First-principles data

[PBE+U] K₂CuMnF₆ in P4/mbm, tetragonal: largest atom-resolved magnetic moment = 4.20 Bohr magnetons, μ_0M_s = 0.31 T, energy advantage of parallel spin alignment over the best alternative arrangement = -62 meV per magnetic atom
[r²SCAN+rVV10] Eu2PO3N in P21/m: magnetization M = 2.00 μB per atom
[r2SCAN meta-GGA] cubic tetranickel nitride: computed E_g = 0.00 eV
[r2SCAN meta-GGA] K₂NiF₆ (potassium hexafluoronickelate) in Fm3̄m, cubic: computed E_g = 2.53 eV